PBEsol on r2SCAN geometries run on (111) face of silicon with one chlorine atom bonded to each outermost atom, one impact of a neutral 25 eV Ar atom, normal incidence at 0 K, aimed 0.1 Å off the highest Si, the path missing an Cl 2.1 Å above the top by 0.10 Å and a top-level Si by 0.10 Å (remark: not checked against measurements; one trajectory, not a mean) finished: total-energy difference, final state (relaxed slab, departed species at rest) minus initial state (undisturbed slab, free projectile) = 5.89 eV
PBEsol on r2SCAN geometries run on hydroxylated monoclinic HfO2(-111), with 2.3 terminal OH and 2.3 bridging OH per nm², after adding 3.1 HF per nm², one impact of a neutral 25 eV Ar atom, incident along the normal, aimed at a point 0.1 Å from the highest Hf atom, on a line that passes 0.69 Å from F 0.3 Å above the top and 0.10 Å from Hf 1.6 Å below the top, slab at 0 K (remark: not checked against measurements; one trajectory, not a mean) finished: total-energy difference, final state (relaxed slab, departed species at rest) minus initial state (undisturbed slab, free projectile) = 3.29 eV